First-principles data

Q: What does GGA-PBEsol give for IrNi₅Cu₂Al₈ in Cmmm (+2% biaxial strain parallel to (001), zero out-of-plane strain)?
A: The avg. NN distance r_NN is 2.518 Å, the shortest Cu–neighbor distance in the first coordination shell is 2.532 Å and the longest Cu bond length in the first coordination shell is 2.568 Å.

Task: estimate the PBEsol+D3 result for an atomically thin sheet of InGaTe₂ (remark: doubtful).
Answer: electron affinity 3.79 eV

Task: estimate the PBE0@PBE result for a sheet of HfZrS4 (-3% biaxial strain in its plane).
Answer: computed energy band gap 2.46 eV

Task: estimate the DFT-LDA result for B2 ScAl in Pm-3m (+2.4% biaxial strain in the (001) plane, other dimensions held).
Answer: computed energy band gap 0.00 eV

Q: What does DFT-LDA give for Y₂ScGaN₄ in R3̄m?
A: The computed energy band gap is 0.45 eV.

Q: What does GGA-PBE give for an atomically thin sheet of Ta₃S₅Te (in-plane ε_xx = ε_yy = +4%)?
A: The E_strain is 33.73 meV/atom and the average in-plane stress σ_2D (+ tensile, − compressive) is 3.639 N/m.

Q: What does SCAN give for AgIn in P3m1 (+2.4% biaxial strain parallel to (0001), zero out-of-plane strain) (remark: doubtful: the k-mesh, or the interpolation on it, may be too coarse)?
A: The DOS within ~0.2 eV of E_F is 0.335 states/eV per atom.

Task: estimate the SevenNet-0 (machine-learned potential) result for HfZrTi₄N₆ in C2/m (+1.6% strain applied along the [001] axis).
Answer: E_strain 1.993 meV/atom and applied uniaxial stress (σ > 0 for tension) 3.870 GPa

Q: What does PET-OMAD-S (machine-learned potential) give for Mg₂ZnSi₂ in P2/c?
A: The atomic volume is 18.5 Å^3/atom.

Task: estimate the GFN1-xTB (tight binding) result for Ga₂Al₂SbAs₃ in R3m ((112̄0) plane strained biaxially by +4.5%).
Answer: E_strain 31.94 meV/atom and ⟨σ_∥⟩ (tension positive) 4.621 GPa

Task: estimate the HSEsol result for NaBiO₂ in P6₃/mmc.
Answer: computed energy band gap 1.15 eV

Task: estimate the HSE result for Li₂N₃ in C2/m.
Answer: computed energy band gap 0.00 eV

Task: estimate the GGA-PBEsol result for Ti4CN in I-4m2 (-2% uniaxial strain along [100]).
Answer: atomic volume 12.6 Å^3/atom

Q: What does r²SCAN give for a sheet of HfS3?
A: The computed E_g (direct) is 1.505 eV.

Q: What does r²SCAN give for MnFeB8 in P2/m (+2.25% shear strain between [100] and [010])?
A: The DOS within ~0.2 eV of E_F is 0.160 states/eV per atom, the spin polarization ratio near the Fermi energy is -25.67 % and the maximum site-projected spin moment is 0.677 μ_B.

Task: estimate the GGA-PBE result for Pb₄HgS₅ in I4̄m2.
Answer: atomic volume 34.5 Å^3/atom